With r2SCAN+rVV10, we obtain for a surface Ru atom (bonded to 2 H and 9 Ru; level with the adsorbate-free surface's top heavy atom; one of 3 alike) beside reacted Mo(NtBu)2(NMe2)2 (turned into C12H31MoN4 (with H from the slab, with no bond to the surface)) on Ru(0001) fully covered with fcc-site H (areal coverage of 0.63 per square nanometer) (remark: other products may be lower) a ruthenium–hydrogen bond length of 1.88 Å, a minimum Ru–Ru bond length of 2.60 Å and an upper end of the Ru–Ru bond-length range of 2.73 Å.

With DD-PBE0 + transition-state theory with r2SCAN prefactors, we obtain for an O vacancy holding one H in amorphous In-Ga-Sn oxide (In:Ga:Sn = 1:1:1) (mean over sites) (remark: a learned potential made the glass; not checked against measurements; in r2SCAN it would probably ionise first at some sites) a log10 of the hop rate (s⁻¹) for the lowest-barrier jump of metal-bound H to form a hydroxyl, charge state +1, 100 °C of -2.8, a log10 of the hop rate (s⁻¹) for the lowest-barrier jump of metal-bound H to form a hydroxyl, charge state +1, 250 °C of 1.6 and a log10 of the hop rate (s⁻¹) for the lowest-barrier jump of metal-bound H to form a hydroxyl, charge state +1, 400 °C of 4.2.

Calculations on an O atom (neighbours Ga at 1.83 Å (which has 4 O), Zn at 1.89 Å (3 O), In at 2.11 Å (5 O); 3.67 Å from the defect) at an O vacancy (charge +2; the missing O was bonded to 1 In and 2 Zn; nearest metals Zn at 2.0 Å, Zn at 2.4 Å, In at 2.7 Å, Ga at 3.1 Å and Ga at 3.5 Å) in amorphous mixed oxide of indium, gallium and zinc in the atomic proportions 1:1:2 (1 eV broadening, energies calibrated against the measured ZnO peak) with r2SCAN with a full core hole (remark: not checked against measurements; a learned potential made the glass) yield an absolute height of the 1st of 5 peaks in the oxygen K-edge absorption spectrum of 0.96 Mb, an oxygen K-edge photoabsorption cross section at peak 2 of 5 of 0.98 Mb, an O K-edge absorption cross section at the 3rd of 5 peaks of 0.66 Mb, a cross section at the 4th of 5 maxima in the O K-edge XANES of 0.61 Mb and a cross section at the 5th of 5 maxima in the O K-edge XANES of 0.62 Mb.

Calculations on the reaction Ga* + N2H4(g) → Ga(N2H4)* at a top Ga atom (originally bonded to 5 F) on five-coordinate site of GaF3(01-12) (2.01 nm² surface cell) with RPBE//r2SCAN+rVV10 (remark: not checked against measurements) yield a ΔE of ligand uptake of -1.59 eV.